First-principles data

At the DFT-PBEsol level, Al4 As1 B2 N4 P1 (space group Cm) shows a theoretical band gap E_g of 0.35 eV.

In the lab, unstrained Co2MnGa (L21, Fm-3m) shows a saturation moment per atom of 1.01 μB (spontaneous magnetisation at 4.2 or 5 K). According to MS-PBEl, Heusler Co2MnGa (space group Fm-3m) (+4.5% uniaxial strain along [111]) has a net magnetic moment μ of 1.05 Bohr magnetons per atom.